Calculated properties

Ta3W2Mo (P2/m, #10), (100) surface, 11.2 Å film by vdW-DF3-opt2 => calculated VBM–CBM gap 0.0 eV
Ca2TiRh4As3 (P-4m2), neutral Rh interstitial, 30-atom cell, from the pure elements by BEEF-vdW (remark: doubtful: it includes the strain energy of another functional's geometry) => formation energy 1.6 eV